Simulation summary

GGA-PBEsol gives HfWO4 (Cmmm) a DOS near E_F (about ±0.2 eV) of 0.699 states/eV per atom. LDA+SOC predicts that zinc germanium nitride (P-6m2) (remark: doubtful) has a DOS near E_F (about ±0.2 eV) of 0.339 states/eV per atom.